Calculated properties

HfTiN2 in R-3m, temperature: 1600; PET-MAD; CTE anisotropy Δα (max − min over a, b and c) between 300 K and 1600 K, from MD using a universal MLIP: 1.4 ppm/K